DFT results

wurtzite gallium mononitride (P6₃mc), Pd_Ga defect, charge -1, spin 1, about Cs symmetry, nucleus: Ga with 4 N at 1.91 to 1.95 Å, 3.19 Å from the atom with the most spin; r²SCAN on HSE06 geometries (remark: the isotropic part lacks core polarization; in a test radical the isotropic part was over 25% off the all-electron value); A_iso(⁶⁹Ga): -12.7 MHz; dipolar hyperfine coupling T(⁶⁹Ga) (A∥ = A_iso + 2T): 1.04 MHz